Computed values

| Formula | System | Theory | Remark | Ir 4f7/2 core-level binding energy relative to E_F (calibrated against one experimental peak) [eV] | Binding energy offset of the iridium 4f7/2 photoemission peak from the substrate's own peak [eV] |
|---|---|---|---|---|---|
| Ir(111) surface with a 1/4 ML (2×2) oxygen overlayer in fcc hollow sites | surface Ir atom (bonded to 9 Ir, and to 2 C of the adsorbate; 1.1 Å below the adsorbate-free surface's top heavy atom; one of 2 alike) beside intact adsorbed aniline, coverage 0.98 per nm² | PBEsol ΔSCF on r2SCAN+rVV10 geometries | its lab check passed, but had no case like this; a bond of the surface opens | 60.73 | -0.08 |